Be3Zn3Se4Te2 in P3m1 / HSE06 / calculated VBM–CBM gap 2.01 eV